DFT results

HSE06 predicts that Ba$_2$InBi$_5$ (space group #107) (-2.4% [110] uniaxial strain) has a cell volume per atom of 34 Å³ per atom.